First-principles data

quartz (SiO₂) (P3₂21), defect pair of an interstitial sodium atom and a carbon-for-silicon substitution, lowest-energy structure taken separately for each charge
functional: HSE06 hybrid DFT
remark: the pair may not be bound; energies and stresses disagree on it; not checked against measurements
∂(ε(+2/+1) − E_VBM)/∂P: -156 meV/GPa
pressure coefficient of EC − ε(+2/+1): 261 meV/GPa